Calculations on Sn2Ir (space group Fm-3m, no. 225) with LDA yield an electronic DOS in a window of about ±0.4 eV centered on the Fermi energy of 0.456 states/eV per atom.

Calculations on the (100) surface of ZnTe (space group P42/mnm) (7.4 Å film) with HSE06 yield a nearest-neighbor distance averaged over all atoms of 2.660 Å, a film thickness measured between the outermost atomic centers of 3.709 Å and a shortest interatomic distance of 2.660 Å.

Calculations on the NiK2O2 (110) surface (space group I4/mmm, no. 139) (5.5 Å film) with r²SCAN yield a CBM depth below vacuum of 2.30 eV.

With PBEsol, we obtain for a substitutional In impurity at the Cd site (In_Cd) in ZnCd2MgO4 (space group C2/m, no. 12) (1 in 8) a ΔE_sub of -0.27 eV.

Calculations on a substitutional Sb impurity at the Mg site (Sb_Mg) in orthorhombic MgSiN2 (space group Pna21, no. 33) (25% Sb) with HSE06 (remark: doubtful: the cells may differ in a second way, such as a distortion that only some of them made, so their differences needn't come from the stated change) yield an average bond length at the dopant site (4 nearest neighbors) of 2.315 Å.

Calculations on SrMgP2O7 (space group C2) with HSE06 (remark: doubtful: it includes the strain energy of another functional's geometry) yield an E_mix (ref. Sr2P2O7 and Mg2P2O7, both C2/m) of 18.84 meV/atom.

With SevenNet-l3i5+D3(BJ) (machine-learned potential), we obtain for In2Se3S2 (space group Cm, no. 8) a largest normal-mode wavenumber at the simulation cell's Brillouin-zone center of 276.4 1/cm.

Calculations on the (11-20) surface of KMgSbCl6 (space group P312) (13.4 Å film) with r²SCAN yield a theoretical Eg (direct) of 3.604 eV.